Simulation summary

r2SCAN predicts that HfNH (space group #216) has a number of electrons in occupied 5d states per Hf atom of 2.2, a band center ε_5d − E_VBM of occupied Hf states of -3.87 eV, a number of electrons in occupied 2p states per N atom of 4.2, a band center ε_2p − E_VBM of occupied N states of -3.00 eV, a number of electrons in occupied 1s states per H atom of 1.2 and a band center ε_1s − E_VBM of occupied H states of -4.20 eV. r²SCAN+rVV10 gives KThPt₂Sb₂ (space group #164) a number of electrons in occupied 3p states per K atom of 6.0, an occupied K 3p band centre relative to EF of -14.52 eV, a number of electrons in occupied 6d states per Th atom of 2.5, an occupied Th 6d band centre relative to EF of -2.98 eV, a number of electrons in occupied 5f states per Th atom of 0.6 and an occupied Th 5f band centre relative to EF of -1.92 eV. r2SCAN gives Hf₂Nb₄In₃C₃ (space group #15) a number of electrons in occupied 5p states per In atom of 2.2, an occupied In 5p band centre relative to EF of -3.20 eV, a number of electrons in occupied 2p states per C atom of 3.2 and an occupied C 2p band centre relative to EF of -4.47 eV. r2SCAN gives Sr3Au2Sn (space group P4/mmm) a number of electrons in occupied 5d states per Au atom of 9.9, an occupied Au 5d band centre relative to EF of -4.57 eV, a number of electrons in occupied 5s states per Sn atom of 1.8, an occupied Sn 5s band centre relative to EF of -6.91 eV, a number of electrons in occupied 5p states per Sn atom of 3.5 and an occupied Sn 5p band centre relative to EF of -1.53 eV. r2SCAN gives TaV3Mn4 (space group Pmmm) a number of electrons in occupied 5d states per Ta atom of 4.1, an occupied Ta 5d band centre relative to EF of -2.75 eV, a number of electrons in occupied 3d states per V atom of 3.9, an occupied V 3d band centre relative to EF of -2.02 eV, a number of electrons in occupied 3d states per Mn atom of 5.8 and an occupied Mn 3d band centre relative to EF of -2.42 eV. r²SCAN+U predicts that Li4Mn3Ti3Sn2O16 (space group Cm) has a number of electrons in occupied 3d states per Mn atom of 5.0, a band center ε_3d − E_VBM of occupied Mn states of -4.16 eV, a number of electrons in occupied 3d states per Ti atom of 1.9, a band center ε_3d − E_VBM of occupied Ti states of -5.22 eV, a number of electrons in occupied 5s states per Sn atom of 0.6 and a band center ε_5s − E_VBM of occupied Sn states of -8.25 eV. r2SCAN gives LaYMg₂Ni₈ (space group #160) a number of electrons in occupied 5d states per La atom of 3.1, an occupied La 5d band centre relative to EF of -2.65 eV, a number of electrons in occupied 4f states per La atom of 0.3, an occupied La 4f band centre relative to EF of -1.70 eV, a number of electrons in occupied 4d states per Y atom of 2.7 and an occupied Y 4d band centre relative to EF of -2.52 eV. r2SCAN predicts that Pd8Bi3Te (space group Cm) has a number of electrons in occupied 5s states per Te atom of 1.7, an occupied Te 5s band centre relative to EF of -12.59 eV, a number of electrons in occupied 5p states per Te atom of 4.0 and an occupied Te 5p band centre relative to EF of -4.64 eV. r2SCAN predicts that TaRuPt₂ (space group #139) has a number of electrons in occupied 5d states per Ta atom of 3.8, an occupied Ta 5d band centre relative to EF of -3.56 eV, a number of electrons in occupied 4d states per Ru atom of 7.3, an occupied Ru 4d band centre relative to EF of -2.75 eV, a number of electrons in occupied 5d states per Pt atom of 8.8 and an occupied Pt 5d band centre relative to EF of -4.25 eV. r²SCAN+rVV10 gives Sb2XeF14 (space group P-1) a number of electrons in occupied 5s states per Sb atom of 0.6, a band center ε_5s − E_VBM of occupied Sb states of -7.43 eV, a number of electrons in occupied 5p states per Sb atom of 0.8, a band center ε_5p − E_VBM of occupied Sb states of -4.04 eV, a number of electrons in occupied 5p states per Xe atom of 3.3 and a band center ε_5p − E_VBM of occupied Xe states of -4.29 eV. r²SCAN+U gives LaFeIrO₆ (space group #149) a number of electrons in occupied 5d states per Ir atom of 6.0, a band center ε_5d − E_VBM of occupied Ir states of -4.84 eV, a number of electrons in occupied 2p states per O atom of 4.9 and a band center ε_2p − E_VBM of occupied O states of -2.91 eV. r2SCAN predicts that TiTaCrIr (space group #216) has a number of electrons in occupied 3d states per Ti atom of 2.8, an occupied Ti 3d band centre relative to EF of -2.45 eV, a number of electrons in occupied 5d states per Ta atom of 3.9, an occupied Ta 5d band centre relative to EF of -3.13 eV, a number of electrons in occupied 3d states per Cr atom of 5.4 and an occupied Cr 3d band centre relative to EF of -1.45 eV.